Calculated properties

phi-AgIn2 / PBEsol / basal-plane ρe-ph at room temperature 9.484 μΩ-cm / ρph(300 K) along c 10.68 μΩ-cm / electron-phonon coupling constant λ 0.600 / electronic mean free path ℓ at room temperature 10.32 nm
La1 Mg1 Pd2 Zn1 [No. 119] / r2SCAN / basal-plane ρe-ph at room temperature 16.37 μΩ-cm / ρph(300 K) along c 20.26 μΩ-cm / electron-phonon coupling constant λ 0.362 / electronic mean free path ℓ at room temperature 8.472 nm
Ba1 Li1 Sr1 [No. 107] / r2SCAN / basal-plane ρe-ph at room temperature 43.58 μΩ-cm / ρph(300 K) along c 46.86 μΩ-cm / electron-phonon coupling constant λ 0.421 / electronic mean free path ℓ at room temperature 6.418 nm
C2 N3 Nb3 Ta2 [No. 187], keeping the Ta2Mo3C2N3 lattice / r2SCAN / basal-plane ρe-ph at room temperature 20.32 μΩ-cm / ρph(300 K) along c 158.8 μΩ-cm / electron-phonon coupling constant λ 0.423 / electronic mean free path ℓ at room temperature 5.532 nm
Cu3 Te2 [No. 99] / PBEsol / basal-plane ρe-ph at room temperature 21.79 μΩ-cm / ρph(300 K) along c 31.24 μΩ-cm / electron-phonon coupling constant λ 0.308 / electronic mean free path ℓ at room temperature 8.136 nm
Ag2 Au1 Zn1 [No. 139], keeping the AuCu2Zn lattice / r2SCAN / basal-plane ρe-ph at room temperature 2.582 μΩ-cm / ρph(300 K) along c 2.677 μΩ-cm / electron-phonon coupling constant λ 0.195 / electronic mean free path ℓ at room temperature 31.51 nm
ScSbSe [P4/nmm] / r2SCAN / basal-plane ρe-ph at room temperature 11.16 μΩ-cm / ρph(300 K) along c 207.7 μΩ-cm / electron-phonon coupling constant λ 0.316 / electronic mean free path ℓ at room temperature 10.31 nm
AlB2-type ZrB2 [P6/mmm] / PBEsol / basal-plane ρe-ph at room temperature 4.502 μΩ-cm / electron-phonon coupling constant λ 0.114 / electronic mean free path ℓ at room temperature 50.39 nm [expt.: resistivity = 9.2 μΩ cm (298 K)]
Ba1 Ni1 Si2 [No. 160] / r2SCAN / basal-plane ρe-ph at room temperature 31.15 μΩ-cm / ρph(300 K) along c 101.6 μΩ-cm / electron-phonon coupling constant λ 0.410 / electronic mean free path ℓ at room temperature 6.304 nm
TiVInC [P-6m2] / r2SCAN / basal-plane ρe-ph at room temperature 37.35 μΩ-cm / ρph(300 K) along c 84.36 μΩ-cm / electron-phonon coupling constant λ 0.322 / electronic mean free path ℓ at room temperature 6.317 nm
ordered Ta0.625Nb0.375 [No. 123] / r2SCAN / basal-plane ρe-ph at room temperature 17.58 μΩ-cm / ρph(300 K) along c 19.97 μΩ-cm / electron-phonon coupling constant λ 1.165 / electronic mean free path ℓ at room temperature 2.706 nm
Cu1 Pd5 [No. 189] / r2SCAN / basal-plane ρe-ph at room temperature 35.63 μΩ-cm / ρph(300 K) along c 43.59 μΩ-cm / electron-phonon coupling constant λ 0.507 / electronic mean free path ℓ at room temperature 3.716 nm